Calculated properties

Task: estimate the PBEsol result for LaThP2 [P4/mmm].
Answer: volumetric mass density 7.09 g/cm³ and electronic density of states at the Fermi level N(E$_{F}$) 0.37 per eV per atom